Computed values

Task: estimate the r²SCAN+U result for Mg₂O₆ScW in #1.
Answer: electron effective mass 5.70 m_e

Task: estimate the r²SCAN+rVV10 result for O₂Pt in #166.
Answer: electron effective mass 0.98 m_e

Task: estimate the r²SCAN+rVV10 result for 3R-NbS₂ in #160.
Answer: electron effective mass 3.10 m_e

Task: estimate the r²SCAN result for AgCaF₆Sc in #102.
Answer: electron effective mass 0.69 m_e